Calculated properties

r2SCAN+rVV10 run on NaSr2InBr6 (space group R3, rhombohedral) finished: calculated least direct gap = 3.57 eV
r²SCAN run on Ti5VS10 (space group P-1, triclinic) finished: electrons per atom (filled shells, Ti 3d) = 2.7, band centre from the Fermi level (filled shells, Ti 3d) = -3.43 eV, electrons per atom (filled shells, V 3d) = 3.8, band centre from the Fermi level (filled shells, V 3d) = -1.93 eV, electrons per atom (filled shells, S 3p) = 4.6, band centre from the Fermi level (filled shells, S 3p) = -3.71 eV
r2SCAN+rVV10 run on C9H12ClN3O3Zn (space group P-1, triclinic) finished: mean Bader charge (N) = -1.03 e, mean Bader charge (H) = 0.21 e, mean Bader charge (Zn) = 1.33 e, mean Bader charge (C) = 0.40 e, mean Bader charge (O) = -1.24 e, mean Bader charge (Cl) = -0.69 e
r²SCAN run on HfGa (space group Cmcm) finished: bulk modulus = 133 GPa
r²SCAN run on GdYO3 (space group Pnma, orthorhombic) finished: Neel temperature = 3.3 K, mean field temperature = 5.1 K, Curie Weiss temperature = -5.4 K, magnon bandwidth = 0.40 meV, fastest magnon speed = 0.16 km/s, slowest magnon speed = 0.08 km/s
HSE run on BiCr2SbO8 (space group Cmmm, orthorhombic) finished: sizes of the largest moments within atomic spheres (Cr) = 2.46 μB
r2SCAN+rVV10 run on C11H21N2O5P (space group P2_1, monoclinic) finished: electrons per atom (filled shells, C 2p) = 2.9, band centre from the valence band top (filled shells, C 2p) = -4.72 eV, electrons per atom (filled shells, H 1s) = 0.7, band centre from the valence band top (filled shells, H 1s) = -4.89 eV, electrons per atom (filled shells, P 3p) = 1.2, band centre from the valence band top (filled shells, P 3p) = -5.93 eV
r²SCAN run on Sc4IrPd3 (space group P4/mmm, tetragonal) finished: nearest neighbours (Sc–Ir) = 2.80 Å, nearest neighbours (Sc–Pd) = 2.84 Å
r²SCAN run on Na2CrO4·4H2O (space group P21/c) finished: formation energy = -1.4 eV/atom [experiment: Na2CrO4(H2O)4 (phase not stated): formation enthalpy = -601.3 kcal/mol (298 K)]
r2SCAN+rVV10 run on Na2PaPuTe4 (space group P2/m) finished: magnetic moment = 0.9 μB/atom
r²SCAN run on YCu2AgP2 (space group P-3m1, trigonal) finished: field gradient Vzz (Y) = 1.46 ×10²¹ V/m², field gradient's asymmetry (Y) = 0.00, field gradient Vzz (Cu) = 5.92 ×10²¹ V/m², field gradient's asymmetry (Cu) = 0.00, quadrupole coupling size (Cu) = 31.5 MHz, highest NQR line (Cu) = 15.7 MHz
r²SCAN run on Zr3Pt3In2Al (space group Amm2, orthorhombic) finished: resistivity times mean free path along worst axis = 412 ×10⁻¹⁶ Ω m²
r²SCAN run on Ca2PtGa2 (space group C2/m, monoclinic) finished: elastic constant (C46) = 8.0 GPa
HSE run on Rb3K(CO3)2 (space group P-3m1, trigonal) finished: calculated least direct gap = 5.14 eV, calculated band gap with spin-orbit coupling = 5.14 eV
r²SCAN run on Rh3ZnAl2 (space group P4/mmm, tetragonal) finished: formation energy = -1.0 eV/atom
r²SCAN run on Ta6W5Rh (space group Immm) finished: field gradient Vzz (Rh) = 1.49 ×10²¹ V/m², field gradient's asymmetry (Rh) = 0.15